Calculated properties

Q: What does r2SCAN+D3(BJ)+SOC give for SrAg5Al7 (space group Cm, No. 8)?
A: The density of electronic states g(E) within roughly 0.4 eV on either side of the Fermi level is 0.240 states/eV per atom.

Q: What does vdW-DF3-opt1 give for Ta2Ni3Zn (space group P63/mmc, No. 194)?
A: The density of electronic states g(E) within roughly 0.4 eV on either side of the Fermi level is 1.075 states/eV per atom.

Q: What does r2SCAN+rVV10 give for a zinc-for-nickel substitution (site 3 of 4) in CaY3Ni8 (space group Cm, No. 8) (1 in 24)?
A: The density of electronic states g(E) within roughly 0.4 eV on either side of the Fermi level is 0.696 states/eV per atom.

Q: What does r²SCAN give for AgCu19 (space group P-1)?
A: The density of electronic states g(E) within roughly 0.4 eV on either side of the Fermi level is 0.281 states/eV per atom.

Q: What does GGA-PBEsol give for a tungsten-for-iron substitution (site 4 of 5) in Fe7Pt3Ni2 (space group P2/m, No. 10) (1 in 14)?
A: The density of electronic states g(E) within roughly 0.4 eV on either side of the Fermi level is 0.951 states/eV per atom, the spin polarization ratio near the Fermi energy is -32.80 %, the total spin moment ms of the cell is 37.03 μ_B and the largest atomic spin magnetic moment is 2.759 μ_B.

Q: What does N12 give for Sc3HfCu2 (space group P4/mmm, No. 123)?
A: The density of electronic states g(E) within roughly 0.4 eV on either side of the Fermi level is 1.094 states/eV per atom.

Q: What does LDA give for ScAlGe (space group P4/nmm)?
A: The density of electronic states g(E) within roughly 0.4 eV on either side of the Fermi level is 0.517 states/eV per atom.

Task: estimate the HISS result for ScPt2Si2 (space group P4/nmm, No. 129).
Answer: density of electronic states g(E) within roughly 0.4 eV on either side of the Fermi level 0.311 states/eV per atom

Q: What does SCAN give for rutile WO2?
A: The density of electronic states g(E) within roughly 0.4 eV on either side of the Fermi level is 0.291 states/eV per atom.

Q: What does LDA give for Y8Si5As (space group I-4)?
A: The density of electronic states g(E) within roughly 0.4 eV on either side of the Fermi level is 0.600 states/eV per atom.

Q: What does HSE give for MnAl2 (space group Fddd, No. 70)?
A: The density of electronic states g(E) within roughly 0.4 eV on either side of the Fermi level is 0.484 states/eV per atom, the spin polarization ratio near the Fermi energy is -37.86 % and the largest atomic spin magnetic moment is 4.016 μ_B.

Task: estimate the r²SCAN result for a neutral S vacancy (site 1 of 10) in V3S5 (space group P1) (32-atom cell) (remark: doubtful: the average over energy may be far from the value at the Fermi level itself, and can even change the other way).
Answer: density of electronic states g(E) within roughly 0.4 eV on either side of the Fermi level 0.367 states/eV per atom and spin polarization ratio near the Fermi energy 26.23 %

Q: What does r2SCAN+rVV10 give for an indium-for-aluminum substitution (site 3 of 4) in TiNi2Al5 (space group P2/m, No. 10) (1 in 20)?
A: The density of electronic states g(E) within roughly 0.4 eV on either side of the Fermi level is 0.560 states/eV per atom.

Q: What does r²SCAN give for a neutral vacant iridium site in IrPd3 (space group I4/mmm, No. 139) (32-atom cell)?
A: The density of electronic states g(E) within roughly 0.4 eV on either side of the Fermi level is 1.372 states/eV per atom.

Task: estimate the GGA-PBEsol result for a niobium-for-zirconium substitution in Zr2Ag3 (space group I4/mmm, No. 139) (1 in 10).
Answer: density of electronic states g(E) within roughly 0.4 eV on either side of the Fermi level 0.572 states/eV per atom

Q: What does r²SCAN give for TiCu3S4 (space group P-43m, No. 215)?
A: The density of electronic states g(E) within roughly 0.4 eV on either side of the Fermi level is 0.715 states/eV per atom.

Q: What does BEEF-vdW give for a cadmium-for-zinc substitution in SrAu2Zn2 (space group I4/mmm, No. 139) (25% Cd)?
A: The density of electronic states g(E) within roughly 0.4 eV on either side of the Fermi level is 0.419 states/eV per atom.

Task: estimate the revTPSS result for Zr5NbAu2 (space group P-4m2).
Answer: density of electronic states g(E) within roughly 0.4 eV on either side of the Fermi level 0.923 states/eV per atom

Task: estimate the r2SCAN+SOC result for a cobalt-for-nickel substitution in Zr5NiSb3 (space group P63/mcm, No. 193) (25% Co).
Answer: density of electronic states g(E) within roughly 0.4 eV on either side of the Fermi level 0.636 states/eV per atom

Q: What does r2SCAN+SOC give for Sc substituting for Ti (site 3 of 3) in Ti3CrAl2C2 (space group P3m1) (1 in 12)?
A: The density of electronic states g(E) within roughly 0.4 eV on either side of the Fermi level is 0.474 states/eV per atom.

Task: estimate the r²SCAN result for an indium-for-tantalum substitution (12-fold site) in Ta3B2 (space group P4/mbm, No. 127) (1 in 18).
Answer: density of electronic states g(E) within roughly 0.4 eV on either side of the Fermi level 0.278 states/eV per atom

Task: estimate the r²SCAN result for a tantalum-for-vanadium substitution in Nb2VO6 (space group P42/mnm, No. 136) (1 in 4) (remark: not the ground state; doubtful).
Answer: density of electronic states g(E) within roughly 0.4 eV on either side of the Fermi level 0.330 states/eV per atom, spin polarization ratio near the Fermi energy 27.69 % and total spin moment ms of the cell 7.821 μ_B

Q: What does GGA-PBEsol give for LaIr (space group P63/mmc, No. 194)?
A: The density of electronic states g(E) within roughly 0.4 eV on either side of the Fermi level is 0.448 states/eV per atom.

Task: estimate the optPBE-vdW result for a neutral iron-on-manganese antisite in Ti2MnFe (space group Fm-3m, No. 225) (32-atom cell).
Answer: density of electronic states g(E) within roughly 0.4 eV on either side of the Fermi level 0.823 states/eV per atom, spin polarization ratio near the Fermi energy -16.87 %, total spin moment ms of the cell 1.989 μ_B and largest atomic spin magnetic moment 0.285 μ_B